Computed values

We ran WC on WS3 in Pm-3m and found that its average volume per atom is 25 A^3/atom. When InScGaAlS₆ in R3, no. 146 is calculated with SCAN, the electron band mass is 0.55 m_0.